First-principles data

| crystal | symmetry | theory | net moment [μB/atom] |
|---|---|---|---|
| FeMoI5 | C2/m | r²SCAN+U+rVV10 | 0.00 |
| scandium ruthenium boride (ScRuB4) | #65 | DFT-PBE | 0.00 |